Simulation summary

Crystal & Symmetry & Case & Functional & Remark & Result \\
\hline
gaseous GeMe3(NSi2H6) & - & name: (disilylamino)trimethylgermane & ωB97M-V//ωB97X-D3(BJ) & not checked against measurements & vertical IE 8.99 eV; adiabatic ionisation energy 8.45 eV \\
Ni at the coincidence interface of Ru(0001) with β-Si3N4(0001) & - & areal solute density 1/1.58 nm⁻², commensurate 25:3 surface cells, θ = 30°, ε(Si3N4) = 2.6%, 2.6% & PBEsol & the same calculation in r2SCAN missed its lab check; an idealized interface, with no sites tried inside the Si3N4; includes a transfer of charge that parted faces wouldn't have & Rice-Wang embrittlement energy per solute atom, signed negative for embrittlers and positive for cohesion enhancers, solute ending up on the Si3N4 fracture surface 1.35 eV \\
Si(NHSiH3)2(OH)-NHSiH3 + H2O reaction in aqueous solution (H2PO4⁻-assisted Si–N cleavage, silicon nitride cluster model) & - & 1 M etchant, 3 more waters treated explicitly, associative channel & r²SCAN-D4/SMD//B3LYP-D4 & this method missed its lab check; ωB97M-V's Si-N barriers are far below those from measured etch rates & activation free energy at 25 °C (largest rise from the reactants or any earlier minimum) 71.5 kJ mol⁻¹; log10 of the Eyring rate constant per bond (s⁻¹) at 25 °C and 1 M etchant 0.3 \\
wurtzite GaN with La on 8.33% of the cation sites & - & (0001) film at -3% biaxial strain, one quasi-random Ga44La4N48 cell, single domain & PBEsol & not checked against measurements & stress-form piezoelectric constant (e33) 0.52 C/m²; stress-form piezoelectric constant (e31) -0.73 C/m²; stress-form piezoelectric constant (e15) -0.55 C/m²; clamped-film piezoelectric coefficient e31,f -0.90 C/m² \\
K_i in amorphous Al3O3N & - & charge q = +1, average of all cells & RPA on r²SCAN's orbitals & not checked against measurements; a learned potential made the glass; a lower path may be missing; from 1 of 2 cells & Δ(migration barrier) vs r2SCAN, 10 Å from the lowest-energy site -0.05 eV \\
zinc-blende AlAs & F-43m & vacancy on As's site, charge +3, no free-carrier scattering, 1e20 defects/cm³ & HSE06 (partly with r²SCAN force constants) + T-matrix and Boltzmann transport & the same calculation in r2SCAN missed its lab check on dopants that give free carriers; the defect's scattering is probably a little low; a lower structure may have been missed; this charge state may not be the stable one & κ_L reduction at room temperature 78 %; thermal resistivity increment ΔW (300 K) 36 m K/kW \\
the gas-phase reaction SnCl3(acac) → SnCl2(acac) + Cl & - & acac: acetylacetonato & PBE0-D3(BJ) & - & bond dissociation energy at 298 K (as an enthalpy) 336.5 kJ mol⁻¹; ΔS(298 K, 1 bar) for the reaction 143 J/(mol K) \\
MFM capacitor of tetragonal (P4mm) PbTiO3 (001) with its Ir-terminated IrAl(001) top and bottom electrodes shorted & - & 16 cation planes thick, ending in TiO2 below and PbO above, CsCl-type IrAl strained to fit the film, abrupt single-domain model, at the top electrode & RPBE on r²SCAN+rVV10 geometries & the same calculation in r2SCAN+rVV10 missed its lab check; the electrode is strained by up to 8.3%; carriers spilled into the film in r2SCAN+rVV10, so barriers and fields reflect a pinned band edge, not the interface; includes any change in the interface's bonding & change in the interfacial barrier E_C − E_F on ferroelectric switching (P away from minus toward the electrode) -0.05 eV \\